| formula | space group | theory | remark | enthalpy of mixing ΔH_mix from the C2/m end members Mn₂CoO₆ and Mn₂CoS₆ [meV/atom] |
|---|---|---|---|---|
| Mn₂CoS₂O₄ | Cm | r²SCAN+rVV10 | doubtful: the cell and its end members may not have kept one structure | 47.04 |